Simulation summary

Pb3CaF8 (space group Pm-3m) was studied in rSCAN (remark: doubtful: it includes the strain energy of another functional's geometry), where its enthalpy of mixing ΔH_mix from the Fm-3m end members CaF2 and PbF2 equals 13.20 meV atom⁻¹.